Simulation summary

an extra Ag atom in organosilicate glass (SiCOH) with one methyl group to each Si, charge -1, Fermi level at mid-gap, mean over cells' lowest sites
functional: HSE06 on r2SCAN geometries
remark: not checked against measurements; the glass is a bond-switching model
insertion energy relative to an isolated Ag atom: 1.72 eV

hydroxylated α-Al2O3(0001) surface with 15.3 bridging OH groups per nm², Cl atom (in ClHSi; bonded to Si; accepting an H bond from O) of the adsorbed product of the step O-H* + O-SiHCl2* → (O)2SiHCl* + HCl (earlier: SiHCl3 binds at O-H and loses Cl as HCl), 0.73 nm⁻² coverage
functional: r2SCAN ΔSCF on r2SCAN+rVV10 geometries
remark: not checked against measurements; the product may have lower forms
Cl 2p3/2 binding energy minus that of Cl bonded to Si in gaseous SiHCl3: -3.54 eV
initial-state contribution to the chlorine 2p3/2 chemical shift from chlorine bonded to silicon in SiHCl3 vapour: -2.48 eV
screening contribution to the Cl 2p3/2 binding energy shift with respect to Cl bound to Si in gaseous SiHCl3: -1.06 eV

gaseous Pd(CO)3, name: tricarbonylpalladium
functional: binary-encounter-Bethe (BEB) theory on G0W0 levels//ωB97X-D3(BJ)
remark: not checked against measurements
kiz (Maxwellian, Te = 2 eV): 4.9e-16 m³/s
kiz (Maxwellian, Te = 3 eV): 3.4e-15 m³/s
kiz (Maxwellian, Te = 5 eV): 2e-14 m³/s
kiz (Maxwellian, Te = 10 eV): 9.9e-14 m³/s

vacuum-separated ZrO2 (010) slab containing 6 cation planes and constructed from the antipolar orthorhombic structure (space group Pbca), hkl in the 10.1 × 5.3 × 5.1 Å cell setting, 2 H2O/51 Å² adsorbed on each face
functional: LDA on r2SCAN+rVV10 geometries
remark: the same calculation in r2SCAN+rVV10 missed its lab check; the bare film is only metastable
ΔE_ads per H2O vs. the bare slab (exothermic if negative): -2.375 eV

amorphous Ga-Zn-O with Ga:Zn = 1:5, O atom (bonded to 1 Ga and 3 Zn; 2.89 Å from the defect) at interstitial H (charge -1; as H on metal; nearest metals Zn at 1.7 Å, Zn at 2.0 Å, Zn at 2.4 Å, Zn at 2.5 Å and Zn at 2.9 Å)
functional: LAK on r2SCAN geometries
remark: such values missed their lab check; a learned potential made the glass; usually not the lowest form at this charge
¹⁷O quadrupole coupling constant (C_Q): 3.03 MHz

α-cristobalite SiO2(101) with 4.9 OCH3 per nm², etch step (*O)3Si(OCH3) + HF(g) + HF(g) → (*O)2SiF(OCH3) + *OH + HF(g) (HF breaking the Si-O back bond, with a second HF as the proton's relay), 1.63 nm² cell
functional: rev-vdW-DF2//r2SCAN+rVV10
remark: r2SCAN+rVV10 missed its lab check on barriers; a better way to the gas may need less
overall Ea (max. rise from any state to a later one, incl. desorption): 1.44 eV

NbN (P-6m2), Au migration by the vacancy mechanism, on Nb's site, paired with a vacancy of Nb
functional: optB86b-vdW on r2SCAN geometries
remark: not checked against measurements; activation energies built on it missed their lab check
activation energy for migration within the (001) plane: 2.52 eV
upper bound on the migration barrier for three-dimensional diffusion: 3.49 eV
peak energy of the highest impurity–vacancy exchange step, measured from the most strongly bound impurity–vacancy pair: 1.79 eV

4H-SiC (P63mc) doped with 7.6×10²⁰ cm⁻³ Mn (1.56% of the Si sublattice), periodic supercell, dopant charge state q = 0, k site next to 4 C, undoped r2SCAN cell parameters, site point group 3m, SOC not included
functional: TASK on r2SCAN geometries
remark: not checked against measurements; another form is close in energy, and other methods may prefer it
calculated mean height above the valence band edge of the majority-spin impurity band in the forbidden gap: 1.28 eV
calculated energy of the in-gap impurity band bottom in the majority-spin channel with respect to the valence band edge: 1.00 eV
calculated upper limit of the majority-spin band of impurity gap states above the valence-band maximum (VBM): 1.55 eV
filling fraction of the dopant-induced majority-spin band in the gap: 33 %
Mn site-projected character of the majority-spin impurity band (IB) within the bandgap: 45 %
contribution from the neighbours of Mn to the impurity band in the band gap (majority spin): 28 %

diamond (C), substitutional Nb, charge -1, spin 1, about Td symmetry, nucleus: C with 4 C at 1.52 to 1.54 Å, 5.07 Å from the atom with the most spin, mean of 12 alike
functional: HSE06
smallest-magnitude principal component of the carbon-13 HFC tensor: 1.23 MHz
middle principal component of the carbon-13 HFC tensor (ordered by magnitude): 1.30 MHz
¹³C hyperfine principal value Azz (largest in magnitude): 1.57 MHz
core spin-polarisation contribution to the ¹³C Fermi contact term: 0.05 MHz

a-In–Ga–Zn–O with cation ratio In:Ga:Zn = 3:2:1, O atom (neighbours Ga at 1.82 Å (which has 4 O), Ga at 1.93 Å (4 O), In at 2.08 Å (5 O); 2.7 Å from the defect) at an O vacancy (charge +2; the missing O was bonded to 2 In and 1 Ga; nearest metals In at 2.0 Å, In at 2.4 Å, Ga at 2.6 Å, Ga at 3.0 Å and Ga at 3.4 Å)
functional: LAK with a full core hole on r2SCAN geometries
remark: such values missed their lab check; a learned potential made the glass
O K-edge NEXAFS onset shift referenced to the same atom without the defect: -0.22 eV
E_centroid(with defect) − E_centroid(without defect) for the same atom's O K-edge absorption: -0.06 eV

bare Al(111) slab, Co atom (in C5H5Co; bonded to 5 C, and to 4 Al of the surface) of the adsorbed product of the step CoCp2 → Co(C5H5)* + C5H5*, 0.91 nm⁻² coverage
functional: r2SCAN+rVV10
remark: the product may have lower forms
shortest Co–C bond: 2.07 Å
maximum Co–C bond length: 2.08 Å
d_min(Co_ads–Al_surf): 2.27 Å
longest Co–Al bond length to the surface: 2.65 Å
height relative to the topmost heavy atom of the surface before adsorption: 1.5 Å

ordered Hf0.5Zr0.5O2 (Pc), substitutional Ga impurity at the Hf site adjacent to a substitutional Ta impurity at the Hf site, polar orthorhombic phase, Hf and Zr in alternate (001) planes, charge +1, spin 1/2, about C1 symmetry, nucleus: Ta with 7 O at 1.92 to 2.27 Å, part of the defect, 4.22 Å from the atom with the most spin
functional: DD-PBE0 on HSE06 geometries
remark: transition-metal guests' couplings missed their lab check; a lower, rearranged state exists; the isotropic part lacks core polarization
axial component b of the ¹⁸¹Ta hyperfine tensor (A∥ = A_iso + 2b): 0.41 MHz